Crystal  System  Theory  Remark  Quadrupole coupling C_Q of ⁶⁷Zn [MHz]  Field-gradient asymmetry η
amorphous InGaZnO4 quenched at 3 K/ps  Zn atom (bonded to 4 O at 1.86 to 2.09 Å), quenched sample no. 2, free of defects  r²SCAN  such values missed their lab check; a learned potential made the glass  -26.6  0.81